Al<sub>7</sub>Ti (space group Fm-3m), neutral Ti-on-Al antisite defect (TiAl) (next to 10 Al and 2 Ti), 32-atom cell by r2SCAN => average outward relaxation of the first-neighbor shell around the defect -0.007 angstrom, maximum atomic displacement in the host lattice 0.082 angstrom
Zn<sub>2</sub>Pt<sub>2</sub>La (space group P4/mmm), neutral La-site vacancy (VLa), 30-atom cell by r2SCAN => average outward relaxation of the first-neighbor shell around the defect -0.021 angstrom, maximum atomic displacement in the host lattice 0.151 angstrom
Zn<sub>4</sub>MgSe<sub>4</sub>Te(010) slab (space group Imm2), 6.1 Å film by HSE06 => electron affinity 3.38 eV
SnMg<sub>3</sub>Se<sub>4</sub> (space group I-42m), Pb substituting for Sn (PbSn), 1 in 5 by PBEsol+D3 (remark: doubtful: it includes the strain energy of another functional's geometry) => substitutional energy -0.39 eV
hcp Al, substitutional Nb atom (NbAl), 5.56% Nb by LAK (remark: doubtful: the k-mesh, or the interpolation on it, may be too coarse) => mean density of states in a window of roughly ±0.4 eV centred on E<sub>F</sub> 0.389 states/eV per atom
Rh<sub>2</sub>CrTe<sub>4</sub>(110) slab (space group C2/m), 3.8 Å film by HSE06 => net magnetization 0.29 Bohr magnetons per atom
Y₃MnAl₃SiGe (space group P6̄, #174) by r2SCAN => mean density of states in a window of roughly ±0.4 eV centred on E<sub>F</sub> 0.449 states/eV per atom, spin polarization near E<sub>F</sub> -19.55 %, maximum atom-resolved spin moment 3.092 μ_B
CaAu2Al (space group P63/mmc) by HSE06 (remark: doubtful: it includes the strain energy of another functional's geometry) => ΔE<sub>f</sub> -0.65 eV atom⁻¹
chalcopyrite CdSnAs2 (space group I-42d), Zr substituting for Sn, 12.5% Zr by r2SCAN => computed largest gap near E<sub>F</sub> 0.369 eV, computed E<sub>LUMO</sub> − E<sub>HOMO</sub> 0.369 eV; vs experiment: undoped CdSnAs2 (chalcopyrite, I-42d): band gap 0.26 eV
Ni<sub>4</sub>PdFe(100) slab (space group C2/m), 11.3 Å film by HSE06 => mean density of states in a window of roughly ±0.2 eV centred on E<sub>F</sub> 0.284 states/eV per atom, spin polarization near E<sub>F</sub> -17.59 %, maximum atom-resolved spin moment 3.503 μ_B
Co<sub>3</sub>CdO<sub>4</sub> (space group Pm-3m) by PBEsol+DMFT (remark: not the ground state) => largest local d moment surviving at long times in the paramagnet 2.887 μ_B, largest instantaneous d-shell magnetic moment 2.906 μ_B
BiIn<sub>2</sub>Te (space group Cmcm) by LDA => computed band-gap energy 0.00 eV
InBiSe<sub>3</sub>(010) slab (space group Pnma), 4.1 Å film by BLYP => valence band maximum below the vacuum level 5.44 eV
delafossite CuYO<sub>2</sub> (space group R-3m), Rh substituting for Cu (RhCu), 14.3% Rh by DD-RSH-CAM (remark: doubtful: differences from other cells or methods may come from unequal k-meshes, smearings or other settings) => maximum atom-resolved spin moment 1.508 μ_B
rock-salt InAs, Sn substituting for In (SnIn), 1 in 16 by r2SCAN (remark: doubtful) => substitutional energy 0.04 eV
Li<sub>2</sub>B<sub>2</sub>SeS<sub>3</sub> (space group C2) by r2SCAN => V/N 15.5 Å^3/atom